Simulation summary

According to r2SCAN shifted to the HSE06 gap, monoclinic K2UTiN4 (space group P2/m) has a refractive index at 589 nm (perpendicular to the ab plane) of 2.35, a refractive index at 589 nm (along b) of 3.02 and a refractive index at 589 nm (along a) of 3.36. At the r2SCAN shifted to the HSE06 gap level, monoclinic NaSnVO5 (space group C2/c) shows a refractive index at 589 nm (at 13° from a) of 1.94, a refractive index at 589 nm (at 37° from c) of 1.98 and a refractive index at 589 nm (along b) of 2.02. According to r2SCAN+U shifted to the HSE06 gap, orthorhombic LiFeP3O9 (space group P2_12_12_1) has a refractive index at 589 nm (along a) of 1.65, a refractive index at 589 nm (along b) of 1.65 and a refractive index at 589 nm (along c) of 1.66. According to r2SCAN+rVV10 shifted to the HSE06 gap, Sn3Se2S2 (space group C2/m) has a refractive index at 589 nm (at 47° from c) of 3.33, a refractive index at 589 nm (at 21° from a) of 3.44 and a refractive index at 589 nm (along b) of 3.48. At the r2SCAN shifted to the HSE06 gap level, orthorhombic HoAgSe2 (space group P2_12_12_1) shows a refractive index at 589 nm (along a) of 2.93, a refractive index at 589 nm (along b) of 3.03 and a refractive index at 589 nm (along c) of 3.02. According to r2SCAN+rVV10 shifted to the HSE06 gap, rhombohedral Na2LiAsBr6 (space group R3) has a refractive index at 589 nm (across c) of 2.17 and a refractive index at 589 nm (along c) of 2.14. At the r2SCAN+rVV10 shifted to the HSE06 gap level, monoclinic SrPd2F6 (space group C2/m) shows a refractive index at 589 nm (at 14° from c) of 1.65, a refractive index at 589 nm (at 18° from a) of 1.77 and a refractive index at 589 nm (along b) of 2.36. According to r2SCAN+rVV10 shifted to the HSE06 gap, C13H13O5PW (space group P-1) has a refractive index at 589 nm (at 23° from b) of 1.99, a refractive index at 589 nm (at 16° from c) of 2.09 and a refractive index at 589 nm (at 18° from a) of 2.11. At the r2SCAN shifted to the HSE06 gap level, monoclinic Sr2ErBiO6 (space group P2_1/c) shows a refractive index at 589 nm (nearly perpendicular to the ab plane) of 2.03, a refractive index at 589 nm (along b) of 2.04 and a refractive index at 589 nm (at 6° from a) of 2.04. According to r2SCAN+U shifted to the HSE06 gap, triclinic Li2Fe(PO4)2 (space group P-1) has a refractive index at 589 nm (at 30° from a) of 1.76, a refractive index at 589 nm (at 37° from c) of 1.79 and a refractive index at 589 nm (at 54° from b) of 2.90. According to r2SCAN shifted to the HSE06 gap, monoclinic Na2PbMgO4 (space group P2/m) has a refractive index at 589 nm (at 31° from c) of 1.91, a refractive index at 589 nm (along b) of 1.99 and a refractive index at 589 nm (at 13° from a) of 2.09. According to r2SCAN shifted to the HSE06 gap with spin–orbit coupling, tetragonal Tl2ZnGeTe4 (space group I-42m) has a refractive index at 589 nm (across c) of 3.67 and a refractive index at 589 nm (along c) of 4.47. At the r2SCAN shifted to the HSE06 gap level, SrCa2Ti2O7 (space group P42/mnm) shows a refractive index at 589 nm (across c) of 2.18 and a refractive index at 589 nm (along c) of 2.21. At the r2SCAN+rVV10 shifted to the HSE06 gap level, Li3BiO(OH)4·2H2O (space group P-1) shows a refractive index at 589 nm (at 21° from c) of 1.75, a refractive index at 589 nm (at 18° from a) of 1.77 and a refractive index at 589 nm (at 21° from b) of 1.80. According to r2SCAN shifted to the HSE06 gap, V2O5 (space group Pbam) has a refractive index at 589 nm (along a) of 2.26, a refractive index at 589 nm (along b) of 2.54 and a refractive index at 589 nm (along c) of 2.60. Measurements on V2O5 (Pmmn) find a refractive index of 2.42. At the r2SCAN+U shifted to the HSE06 gap level, triclinic Cs2UCl4F2 (space group P-1) shows a refractive index at 589 nm (at 46° from a) of 1.61, a refractive index at 589 nm (at 44° from a) of 1.67 and a refractive index at 589 nm (at 56° from b) of 1.68.